Simulation summary

r2SCAN+rVV10 predicts that the Ruddlesden-Popper phase Sr4Ti3O10 ((001) film at +2% biaxial strain, space group Aea2, the ideal Ruddlesden-Popper cell's axes a ≤ b) (remark: not checked against measurements) has a cell parameter a of 3.971 Å, a cell parameter along the b axis of 3.971 Å, a c of 27.714 Å, a V/f.u. of 218.53 Å^3 and an average cation–anion–cation bond angle between linked octahedra of 174.1 deg.
When Ta2Si (I4/mcm) is measured, a = 6.157, c = 5.04 Å (CuAl2 type). DFT-r2SCAN gives Ta2Si [I4/mcm] an a-axis lattice constant of 6.166 Å and a c of 5.051 Å.